Calculated properties

r²SCAN predicts that Gd₅Lu₃O₁₂ [I2₁2₁2₁] has a u_rms(Gd) along a at 298 K of 0.063 angstrom, an rms displacement u_rms of Gd along [010] at T = 298 K of 0.063 angstrom, an rms displacement of Gd along c at 298 K of 0.063 angstrom, a u_rms(Lu) along a at 298 K of 0.064 angstrom, an rms displacement u_rms of Lu along [010] at T = 298 K of 0.064 angstrom and an rms displacement of Lu along c at 298 K of 0.063 angstrom.
HSE06 with spin–orbit coupling predicts that conduction electrons in ordered Sr₀.₂Ca₀.₈O [C2/m] has a S (900 K, doping 1e+18 cm⁻³) of -667 μV K⁻¹, a S (900 K, doping 1e+19 cm⁻³) of -469 μV K⁻¹, a S (900 K, doping 1e+20 cm⁻³) of -274 μV K⁻¹ and a S (900 K, doping 1e+21 cm⁻³) of -105 μV K⁻¹.